Computed values

Crystal & Space group & System & Theory & Result \\
\hline
cubic SiGe7 & P-43m, #215 & - & PET-MAD-S 1.6 (machine-learned potential) & volume 22.5 Å³ per atom \\
cubic Zr4Pd2O & Fd-3m, #227 & substitutional C impurity at the O site, 1 in 4 & RPBE & density of states within about 0.4 eV of the Fermi level 0.929 states/eV per atom \\